Simulation summary

NH3-assisted hydrolysis of the Si–H bond of the silicon cluster model Si(SiH3)(OH)2-H in aqueous solution, 3 extra explicit H2O, [etchant] = 1 M, associative pathway by r2SCAN-D4/SMD//B3LYP-D4 (remark: this method missed its lab check; the change with temperature is unreliable) -> log10 of the per-bond transition state theory rate in s⁻¹ at 80 °C in 1 M etchant 4.6